Calculated properties

| formula | space group | functional | result |
|---|---|---|---|
| K3Hg11 | Immm | r²SCAN | stiffness coefficient c11 26.7 GPa; stiffness coefficient c12 18.0 GPa; stiffness coefficient c13 11.1 GPa; stiffness coefficient c22 18.4 GPa; stiffness coefficient c23 13.4 GPa; stiffness coefficient c33 25.2 GPa |
| C24H42As2Br2Pd | P-1 | r²SCAN+rVV10 | stiffness coefficient c11 21.2 GPa; stiffness coefficient c12 9.5 GPa; stiffness coefficient c13 11.3 GPa; stiffness coefficient c22 18.2 GPa; stiffness coefficient c23 7.8 GPa; stiffness coefficient c33 16.0 GPa |
| Hf2Zr2Pd | C2/m | r²SCAN | stiffness coefficient c46 -4.1 GPa |
| C10H14N2O4S | P-1 | r²SCAN+rVV10 | stiffness coefficient c24 -3.5 GPa; stiffness coefficient c25 -2.5 GPa; stiffness coefficient c26 6.3 GPa; stiffness coefficient c34 -4.2 GPa; stiffness coefficient c35 3.2 GPa; stiffness coefficient c36 -3.5 GPa |